Computed values

We ran HSE06 ΔSCF on r2SCAN geometries on a metal with a share of the trapped electrons at interstitial H (charge -1; with two electrons trapped on metals) in amorphous indium gallium oxide with an atomic In:Ga ratio of 3:1 (remark: not checked against measurements; a learned potential made the glass; most sites may ionize in a larger cell; some sites aren't minima in HSE06; most sites include a lasting rearrangement of the glass; most sites are probably less stable than at charge +1) and found that its In 3d binding energy shift scatter (1σ, 48 sites where the selected atom is In) is 0.28 eV.
When the metal atom (of those within 4 Å) whose 1s level changes most at interstitial H (charge +1) in a-InGaZnO (In:Ga:Zn = 5:1:3) is calculated with HSE06 ΔSCF on r2SCAN geometries (remark: not checked against measurements; a learned potential made the glass; some sites aren't minima in HSE06; some sites include a lasting rearrangement of the glass), the In 3d binding energy shift scatter (1σ, 14 sites where the selected atom is In) is 0.24 eV and the Zn 2p binding energy shift scatter (1σ, 8 sites where the selected atom is Zn) is 0.15 eV.